First-principles data

hexagonal VNiGa(11-20) surface (space group P63/mmc), thickness t = 8.2 Å | r²SCAN | electronic DOS in a window of about ±0.2 eV centered on the Fermi energy 0.746 states/eV per atom
rhombohedral Cd3ZnS4 (space group R3m) | r²SCAN | cell parameter a 4.059 Å | length of lattice vector c 40.17 Å
tetragonal TiRuRhZn(1 1 0) surface (space group P4mm), thickness t = 6.5 Å | HSE (remark: doubtful: it includes the strain energy of another functional's geometry) | specific surface energy 2.33 J m⁻²
GaAl2AsSb2 (space group Cm), (010) surface, 6.4 Å film | HSE | calculated Eg^dir 1.029 eV
rhombohedral Cr8Ru5 (space group R-3m) | SevenNet-l3i5 (machine-learned potential) | min. optical phonon freq. at Γ (imag. as negative) 73.16 cm⁻¹
Ca9In4 (space group I4/m), (101) surface, 14.7 Å film | DFT-LDA (remark: doubtful: it includes the strain energy of another functional's geometry) | specific surface energy 0.69 J m⁻²
La2Rh2Bi, film, in (100) orientation,, thickness ≈ 8 Å, indices referred to the ordered cell, Nd substituted for the outermost La | GGA-PBEsol | net spin moment 0.65 Bohr magnetons per atom
CuSbTe (space group Pnma), Zn substituting for Cu, 1 in 8 | MACE-MPA-0 (machine-learned potential) | substitution energy -0.32 eV
MoBiO4 (space group Pnc2), (010) surface, 8.1 Å film | DFT-LDA (remark: doubtful: the gap is so narrow that the bands may be crossed or inverted) | calculated bandgap 0.02 eV
2H-tin(IV) sulfide, Li substitutional on Sn (Li_Sn), 16.7% Li-doped | HISS (remark: doubtful: the k-points may have missed a band edge, or a crossing of bands) | calculated E_gap (HOMO-LUMO) 0.211 eV
rhombohedral Zr3Pd4 (space group R-3), Li substitutional on Pd (Li_Pd) (site 2 of 3), 1 out of 16 | AM05 (remark: doubtful: it includes the strain energy of another functional's geometry) | substitution energy 1.25 eV
tetragonal Fe2Co5Ni (space group I4/mmm) | GGA-PBEsol | maximum atom-resolved spin moment 2.554 μB
Ag2SO3 (space group P21/c), (001) surface, 4.7 Å film | HSE12 | calculated bandgap 4.02 eV [experiment: bulk Ag2SO3 (P21/c): optical gap 3.31 eV (powder, UV-vis diffuse reflectance)]
tetragonal CoAgCu6 (space group P4/mmm), Ni substitutional on Co (Ni_Co), 1 out of 4 | GGA-PBEsol | cell parameter a 3.635 Å | length of lattice vector c 7.205 Å | avg. dopant–NN distance (12 neighbors) 2.515 Å | ΔV/V (per-atom volumes) -0.081 %
tetragonal Fe3Co2Ni3(1 1 0) surface (space group P4mm), thickness t = 6.9 Å | HSE | calculated bandgap 0.00 eV
rhombohedral bismuth(III) telluride (space group R-3m), Na substitutional on Bi (Na_Bi), 1 out of 14 | HSE (remark: doubtful: it includes the strain energy of another functional's geometry) | substitution energy 0.30 eV